{"compound": "V2Ti2MoC5", "space_group": "R3m", "system": "neutral Ti-on-V antisite (site 2 of 2), 40-atom cell", "method": "SG4", "remark": "doubtful: the cells may differ in a second way, such as a distortion that only some of them made, so their differences needn't come from the stated change", "average DOS within approximately ±0.4 eV of the Fermi level [states/eV per atom]": 0.382}
{"compound": "Pd2S3", "space_group": "Pmmn", "method": "rVV10", "average volume per atom [Å^3/atom]": 21.9}
{"compound": "Ni3Sn-type Ti3In", "system": "tantalum incorporated on the indium sublattice (Ta(In)), sublattice concentration 1/6", "method": "LDA", "remark": "doubtful: it includes the strain energy of another functional's geometry", "substitution energy E_sub [eV]": 1.24}
{"compound": "Ra2TeH2 (101)", "space_group": "I4/mmm", "system": "4.2 Å thick film", "method": "TPSS", "electron affinity [eV]": 1.02}
{"compound": "Sc6ZnAl5", "space_group": "Cmmm", "method": "r²SCAN", "length of lattice vector a [Å]": 4.752, "b-axis lattice constant [Å]": 14.26, "unit cell dimension c [Å]": 6.753}
{"compound": "Mg3IrAu2 (110)", "space_group": "P4/mmm", "system": "11.0 Å thick film", "method": "WC", "average DOS within approximately ±0.2 eV of the Fermi level [states/eV per atom]": 0.415}
{"compound": "NaGaSi (11-20)", "space_group": "P63/mmc", "system": "4.1 Å thick film", "method": "GGA-PBEsol", "electron affinity [eV]": 2.68}
{"compound": "MgY2Te4 (010)", "space_group": "C2/m", "system": "10.6 Å thick film", "method": "rSCAN", "IP [eV]": 5.41}
{"compound": "Ca4IrO6", "space_group": "R-3c", "system": "hafnium incorporated on the calcium sublattice (Hf(Ca)) (6-fold site), sublattice concentration 1/16", "method": "r²SCAN", "length of lattice vector a [Å]": 9.335, "unit cell dimension c [Å]": 11.16, "average of the 6 shortest interatomic distances from the doping site [Å]": 2.108, "per-atom volume change ΔV/V_0 [%]": -0.542}
{"compound": "Ta2Nb2Mn", "space_group": "I4/mmm", "method": "PET-OMat-S (machine-learned potential)", "second-order elastic constant C44 [GPa]": 37.51, "Hill-averaged Poisson ratio": 0.386, "v_L (polycrystal) [km s⁻¹]": 4.688, "transverse sound velocity v_t of the polycrystalline aggregate [km s⁻¹]": 2.022, "elastic Debye temperature θ_D [K]": 266.1}
{"compound": "AgAl3As2Te2", "space_group": "P-4m2", "system": "sulfur incorporated on the tellurium sublattice (S(Te)), sublattice concentration 1/8", "method": "r2SCAN+D3(BJ)", "remark": "doubtful: it includes the strain energy of another functional's geometry", "substitution energy E_sub [eV]": -1.08}
{"compound": "L12 Ag3In", "method": "optB86b-vdW", "remark": "doubtful: it includes the strain energy of another functional's geometry", "formation energy per atom [eV per atom]": -0.03}